Calculated properties

filled skutterudite SnCo4Sb12 (r2SCAN structure) was studied in LAK + Boltzmann transport with a constant relaxation time (remark: the same calculation in r2SCAN missed its lab check on Hall coefficients for a constant mean free path), where its ordinary low-field Hall coefficient RH at 295 K (negative for electrons) equals -3.46 ×10⁻¹⁰ m³/C. the gas-phase dissociative ionization e⁻ + TiCl2(NMe2) → TiCl(NMe2)⁺ + Cl + 2 e⁻ was studied in r2SCAN-D4//ωB97X-D3(BJ) (remark: not checked against measurements), where its thermodynamic threshold (T = 0 K) equals 11.65 eV. Within PBE0-D3(BJ)/SMD//B3LYP-D4, the aqueous oxidation of the Si-Ge bond of Si(GeH3)(OH)2-GeH3 (a cluster model of SiGe) by H2O2 (3 further explicit waters, etchant at 1 mol/L, multistep oxidation) (remark: this method missed its lab check; the change with temperature is unreliable; ωB97M-V's barriers for Ge and SiGe are far above those from measured etch rates) is found to have a log10(k_Eyring/s⁻¹) per bond at 80 °C with 1 mol/L etchant of -1.1. Ru(C2H5)* + H* -> Ru* + C2H6* on ruthenium(0001) was studied in harmonic transition-state theory on optB88-vdW//rev-vdW-DF2 (remark: the same calculation in rev-vdW-DF2 missed its lab check on barriers; only an estimate, as no saddle converged), where its log₁₀(k1/s⁻¹), forward step, per site with θ = 1 for each adsorbed reactant, T = 200 °C equals 5.0, its log₁₀(k1/s⁻¹), forward step, per site with θ = 1 for each adsorbed reactant, T = 300 °C equals 6.5, its log₁₀(k1/s⁻¹), forward step, per site with θ = 1 for each adsorbed reactant, T = 400 °C equals 7.6 and its log10 of the reverse rate constant in s⁻¹ at 300 °C, per site at unit coverages equals 8.7. Pyridine adsorbed on methyl-terminated amorphous SiO2 with residual OH (2.8 Si-CH3 and 1.4 OH per nm²), a model of SiOCH (1.45 nm² cell) was studied in r2SCAN+rVV10 (remark: not checked against measurements; one patch of a glass that a learned potential made; the slab may have a lower form), where its ΔE_ads for the molecularly adsorbed state (negative = stable) equals -0.84 eV. Within PBEsol ΔSCF on r2SCAN+rVV10 geometries, a surface O atom (bonded to Hf, and to Hf of the adsorbate; accepting an H bond from O; level with the adsorbate-free surface's top heavy atom) beside the adsorbed product of the step O-Hf(NMe2)3* + H2O → O-Hf(NMe2)2(OH)* + HNMe2 (earlier: Hf(NMe2)4 binds at O-H and loses NMe2 as HNMe2) on hydroxylated (-111) surface of monoclinic HfO2 with 2.3 terminal and 2.3 bridging OH groups per nm² (coverage 0.76 per nm²) (remark: its lab check passed, but had no case like this; the product may have lower forms) is found to have an O 1s binding energy (referenced to the vacuum level of the adsorbate-free surface, calibrated to one measured line) of 535.09 eV and an O 1s relative binding energy (substrate line set to zero) of -0.25 eV. Within optB88-vdW//rev-vdW-DF2, the reaction CH3CCH2* → CH2CCH2* + H* on Si-terminated tetragonal WSi2(112) (remark: not checked against measurements) is found to have an energy change of the surface reaction, each species adsorbed on its own of 0.08 eV. The recoil ejection of Si from the surface of bare Si(111), with adatoms and rest atoms (2×2) (kick along the outward normal to the Si atom, which has 3 Si-Si bonds to the surface and lies 0.70 Å below the highest atom, 1.54 nm² cell at 0 K) was studied in r2SCAN molecular dynamics (remark: this method missed its lab check on differences between elements' cohesive energies; from the kinematics of one elastic head-on hit from behind, so not a sputtering threshold), where its minimum He projectile energy E_min for the threshold recoil equals 17.0 eV, its minimum Ne projectile energy E_min for the threshold recoil equals 7.65 eV, its minimum Ar projectile energy E_min for the threshold recoil equals 7.68 eV, its minimum Kr projectile energy E_min for the threshold recoil equals 9.90 eV, its minimum Xe projectile energy E_min for the threshold recoil equals 12.8 eV and its threshold electron energy for knock-on ejection equals 87.8 keV. Within harmonic transition-state theory on r2SCAN+rVV10//rev-vdW-DF2, the surface reaction CO2_ads → CO_ads + O_ads on Mo(110) with 6.2 × 10¹⁴ cm⁻² of preadsorbed O (1.12 nm² cell) (remark: the same calculation in rev-vdW-DF2 missed its lab check on clean surfaces' barriers; the layer rearranges into a higher form than its reference, and a lower one may exist) is found to have a log10 of the rate constant of the forward reaction in s⁻¹ at 200 °C of 10.6, a log10 of the rate constant of the forward reaction in s⁻¹ at 300 °C of 11.1, a log10 of the rate constant of the forward reaction in s⁻¹ at 400 °C of 11.5 and a log10 of the reverse rate constant in s⁻¹ at 300 °C, per site at unit coverages of -3.8. the gas-phase dissociation Hf(NH2)2(NMe2)⁺ → Hf(NH2)2⁺ + NMe2 was studied in ωB97M-V//ωB97X-D3(BJ) (remark: not checked against measurements), where its energy of dissociation at 0 K equals 4.49 eV. Within r2SCAN + transition-state theory, a-In-Ga-Zn-O (In:Ga:Zn = 3:1:2) containing an H_i defect (168-atom sample no. 4) (remark: a learned potential made the glass; not checked against measurements) is found to have a H/D diffusivity ratio, DH/DD, at 100 °C of 1.8, a H/D diffusivity ratio, DH/DD, at 200 °C of 1.9, a H/D diffusivity ratio, DH/DD, at 300 °C of 1.8 and a H/D diffusivity ratio, DH/DD, at 400 °C of 1.7. Sn-site Li in cassiterite (SnO2) was studied in r2SCAN with HSE06 band edges (remark: the host's gap may be too narrow; the carriers probably lie mostly on the host's atoms), where its (2-/1-) defect level above the top of the valence band equals 1.53 eV and its (2-/1-) defect level below the bottom of the conduction band equals 1.32 eV. In on Al's site in α-Al2O3 [R-3c] (charge 0, atom: O with 3 Al at 1.82 to 1.97 Å and 1 In at 2.02 Å, 2.0 Å from the defect) was studied in r2SCAN ΔSCF (remark: such values missed their lab check), where its O 1s core-level binding energy shift from the defect-free crystal equals -0.02 eV, its O 1s initial-state CLS vs. defect-free bulk equals 0.15 eV and its core-hole screening component of the oxygen 1s XPS chemical shift vs. the defect-free crystal equals -0.17 eV. Within ωB97M-V//PBE0-D3(BJ), the gas-phase reaction TeHEt → TeH + Et (remark: spin-orbit coupling is treated only roughly) is found to have a bond dissociation energy at 298 K (as an enthalpy) of 207.4 kJ mol⁻¹, a Gibbs free energy of reaction at 298 K and 1 bar of 162 kJ mol⁻¹, a Gibbs free energy of reaction at 500 K and 1 bar of 131 kJ mol⁻¹ and a Gibbs free energy of reaction at 700 K and 1 bar of 100 kJ mol⁻¹. t-phase HfO2 (P42/nmc) with 6.25% Y (cation-site basis) and 1.56% compensating O vacancies (O-site basis) (clamped to the polar phase's (111) plane at +1% biaxial strain, in its own lowest orientation, one quasi-random Hf30Y2O63 cell) was studied in r2SCAN+rVV10 (remark: the tetragonal cell is distorted, and is tetragonal only on average), where its average Bader charge of Y equals 2.26 e, its average Bader charge of Hf equals 2.73 e and its average Bader charge of O equals -1.37 e. Within r²SCAN, Sc-substituted polar orthorhombic Hf0.75Zr0.25O2 with Sc on 6.25% of cation sites and 1.56% of the O sites vacant to compensate it (stress-free, one quasi-random Hf23Zr7Sc2O63 cell) (remark: not checked against measurements) is found to have a mean high-frequency relative permittivity of 4.74.